Computed values

- 4H-silicon carbide, Nb-on-Si substitution, 4H, site Si_k, q = -1, 2S = 2, no phonon-carrier scattering, directional avg.: r2SCAN + T-matrix and Boltzmann transport (remark: this method missed its lab check on dopants that give free carriers; the defect's scattering is probably a little low; leaves out scattering by the defect's spin or reorientation; rough, as it's largely extrapolated to long waves; rough, as its electronic state depends on the k-points) lattice part of the thermal conductivity at room temperature with 1 × 10²¹ defects per cm³ 59.5 W/m·K